Y3As2Bi [P-3m1, No. 164], P-3m1 atomic arrangement with 17% mixed pairs; MACE-MPA-0 (machine-learned potential); volume: 27 Å³/atom
Ti3MnPd4 [P4/mmm, No. 123]; PET-OMat-S (machine-learned potential); formation energy: -0.5 eV/atom
Mn2Co3Sn [Cmmm, No. 65]; PBEsol; density of states within about 0.2 eV of the Fermi level: 0.479 states/eV per atom; spin polarisation near the Fermi level: 92.44 %; largest spin moment on one atom: 2.971 μB
TaV3Co4Si4 [Pm, No. 6]; PET-OMat-S (machine-learned potential); lowest optical phonon at the zone centre (negative if imaginary): 129.9 cm⁻¹
La2Cd6SiGe [Amm2]; r²SCAN; density of states within about 0.2 eV of the Fermi level: 0.261 states/eV per atom
NbW2 [Fd-3m, No. 227]; PET-OMAD-S (machine-learned potential); volume: 17 Å³/atom
SrCr4Se8 [R-3m, No. 166], non-spin-polarized; r²SCAN; lattice constant a: 6.741 Å; lattice constant c: 23.04 Å; density: 5.095 g/cm³; mean distance to the nearest neighbour: 2.486 Å
Ag4Cd2SnGeS8 [Pm, No. 6], external pressure of 3 GPa; r2SCAN0; calculated band gap: 2.6 eV
Tl2NaLaF6 [I4/m, No. 87]; PET-MAD-S 1.6 (machine-learned potential); volume: 18 Å³/atom
BeMnS2 [I-42d, No. 122], external pressure of 4.5 GPa; HSE06; net magnetic moment: 0.0 μB/atom
LiH3O2 [C2/m, No. 12]; HSE06+BSE; binding energy of the lowest direct exciton: 1.304 eV; energy of the lowest bright exciton: 5.760 eV; refractive index at 589 nm with excitons: 1.578; vs lab value: refractive index 1.46 (monoclinic, at 589 nm, least principal value, 298 K)
C6H16B2Cl4N2 [P-1], +3% biaxial strain in the (001) plane; rVV10; volume: 10 Å³/atom